Q: What does DFT-r2SCAN give for tetragonal PdAu$_{9}$Ag$_{2}$ (space group P4/mmm, No. 123)?
A: The density of states within about 0.4 eV of the Fermi energy is 0.283 states/eV per atom.

Q: What does WC give for the (0001) trigonal Cs$_{2}$TaBr$_{6}$ surface (space group P$\bar{3}$m1, No. 164) (18.8 Å thick film)?
A: The γ$_{surf}$ is 0.05 J m-2.

Task: estimate the DFT-r2SCAN result for a neutral Ti-on-Nb antisite (8-fold site) in Ti4Nb3Pd (space group Pmmm) (32-atom cell).
Answer: density of states within about 0.4 eV of the Fermi energy 1.335 states/eV per atom

Q: What does DFT-r2SCAN give for the (110) tetragonal Mn$_{2}$AlSi surface (space group P4/mmm, No. 123) (8.1 Å thick film)?
A: The density of states within about 0.2 eV of the Fermi energy is 0.603 states/eV per atom, the spin polarization near E$_{F}$ is -36.38 % and the largest on-site spin moment is 2.998 Bohr magnetons.

Task: estimate the DFT-r2SCAN result for hexagonal Mn$_{6}$BSi$_{2}$ (space group P$\bar{6}$2m, No. 189).
Answer: ρ 6.099 g/cm^3, mean NN distance 2.343 angstrom, unit-cell parameter a 6.383 angstrom, c 3.060 angstrom and average distance from Si to its 9 nearest neighbors 2.481 angstrom

Q: What does PET-OMAD-S (machine-learned potential) give for orthorhombic Mg$_{2}$Ir$_{2}$Li$_{3}$Zn (space group C222, No. 21) (remark: doubtful: the cell and its end members may not have kept one structure)?
A: The ΔE$_{mix}$ vs. I4/mmm MgIrZn$_{2}$ and I4/mmm MgIrLi$_{2}$ is -30.55 meV/atom.

Task: estimate the LAK result for triclinic TlHgInBr$_{5}$Cl (space group P1, No. 1).
Answer: orientationally averaged effective hole mass (harmonic average) 0.959 m_0

Q: What does DFT (LDA) give for a 2D slab of monoclinic CaBiBS$_{4}$ (space group C2/m, No. 12) (2 ML)?
A: The conduction-band effective mass is 0.37 m_0.

Q: What does HSE12s give for substitutional Zn on the Al site in rhombohedral BaSrPdAl (space group R3m, No. 160) (1 of 7 replaced)?
A: The density of states within about 0.4 eV of the Fermi energy is 0.764 states/eV per atom.

Q: What does DFT-r2SCAN give for substitutional Ni on the vanadium site in α-V$_{2}$O$_{5}$ (1 of 8 replaced)?
A: The M$_{tot}$ per cell is 1 Bohr magnetons and the largest on-site spin moment is 0.838 Bohr magnetons.

Q: What does DFT-PBEsol give for a neutral Ru vacancy in tetragonal RuCu$_{2}$Al$_{3}$ (space group P4/mmm, No. 123) (24-atom simulation cell, with respect to the elemental phases)?
A: The ΔE$_{f}$ is 2.05 eV.

Experiment gives bulk RhSn2 (C16, I4/mcm) a band gap of 0 eV (a metal, no gap).
Q: What does DFT-PBEsol give for the (101) tetragonal RhSn$_{2}$ surface (space group I4/mcm, No. 140) (6.4 Å thick film)?
A: The theoretical bandgap is 0.00 eV.